{"formula": "strontium orthostannate (Sr2SnO4)", "sg": "P4_2/ncm", "xc": "DFT-PBEsol", "formation energy [eV per atom]": -2.48}
{"formula": "TiPdPb", "sg": "F-43m", "case": "neutral Ti-on-Pd antisite, 24-atom cell", "xc": "DFT-r2SCAN", "mean radial shift ⟨Δr⟩ of the defect's first neighbours (negative if inward) [angstrom]": 0.038, "largest atomic shift in the host crystal [angstrom]": 0.079}
{"formula": "Ga3Ir4ScLa2", "sg": "C222", "case": "Ba_La center, 1 in 6", "xc": "HSEsol", "density of states N(E) averaged over approximately EF ± 0.4 eV [states/eV per atom]": 0.406}
{"formula": "VCu2AgSe4", "sg": "P-42m", "case": "Ag_Cu (q = 0) center, 32-atom cell, from the pure elements", "xc": "MS1", "remark": "doubtful: it includes the strain energy of another functional's geometry", "formation energy [eV]": 0.47}
{"formula": "NaTePO5", "sg": "P-1", "xc": "DFT-r2SCAN", "strong-absorption onset (α = 10 μm⁻¹) [eV]": 4.799, "reflectance R at λ = 589 nm [%]": 9.553, "real part of the complex refractive index at 589 nm": 1.895, "imaginary part of the refractive index at 589 nm": 0.000, "real part of the complex refractive index at 193 nm": 2.016, "imaginary part of the refractive index at 193 nm": 0.970}
{"formula": "InPt2SrSb", "sg": "P2_1/m", "xc": "DFT-r2SCAN", "length of lattice vector a [angstrom]": 4.729, "b lattice parameter [angstrom]": 4.564, "cell length c [angstrom]": 10.75, "ρ [g/cm3]": 10.23, "mean NN distance [angstrom]": 2.766, "lattice angle β of the conventional cell [deg]": 92.28}
{"formula": "MgAgBi", "sg": "F-43m", "case": "(110) surface, 11.7 Å film", "xc": "r²SCAN+SOC", "density of states N(E) averaged over approximately EF ± 0.2 eV [states/eV per atom]": 0.160}
{"formula": "La4Sb3Bi", "sg": "I4/mmm", "xc": "MACE-MPA-0 (machine-learned potential)", "modulus of rigidity (Hill average) [GPa]": 30.98, "modulus of elasticity (Hill average) [GPa]": 76.85, "C11 [GPa]": 117.7, "C12 [GPa]": 15.00, "C13 [GPa]": 15.13, "C33 [GPa]": 117.8}
{"formula": "KCNSe", "sg": "P2_1/c", "xc": "DFT-HSE06", "length of lattice vector a [angstrom]": 4.613, "b lattice parameter [angstrom]": 7.829, "cell length c [angstrom]": 12.11}
{"formula": "SnCdPbS3", "sg": "P3m1", "case": "(11-20) surface, 6.0 Å film", "xc": "MS0", "VBM depth below vacuum [eV]": 4.92}
{"formula": "CuCoRhIr", "sg": "P3m1", "case": "(11-20) surface, 4.0 Å film", "xc": "optB88-vdW", "magnetic moment [μB per atom]": 0.59}
{"formula": "ScTlGeCl6", "case": "(11-20) film, about 10 Å thick (on the ordered crystal's own axes), with I for the outermost Cl", "xc": "DFT-HSE06", "calculated band gap [eV]": 3.99}
{"formula": "ordered Zr0.75Ti0.25Sb0.5As0.5", "sg": "P3m1", "case": "Y_Zr center (site 2 of 3), 1 in 12", "xc": "DFT-r2SCAN", "substitutional energy [eV]": -0.51}
{"formula": "Al3RhNb2", "sg": "P6_3/mmc", "case": "Nb_Al (q = 0) center, 36-atom cell, from the pure elements", "xc": "DFT-HSE06", "remark": "doubtful: it includes the strain energy of another functional's geometry", "formation energy [eV]": 1.22}
{"formula": "VSn", "sg": "I4/mmm", "case": "(001) surface, 7.4 Å film", "xc": "DFT-r2SCAN", "mean NN distance [angstrom]": 2.696, "film thickness (nucleus to nucleus) [angstrom]": 4.637, "shortest interatomic distance d_min [angstrom]": 2.541}
{"formula": "CuAuCs2Se2", "sg": "C2/m", "case": "(0 1 0) surface, 5.4 Å film", "xc": "DFT-HSE06", "mean NN distance [angstrom]": 2.700, "film thickness (nucleus to nucleus) [angstrom]": 3.908, "shortest interatomic distance d_min [angstrom]": 2.289}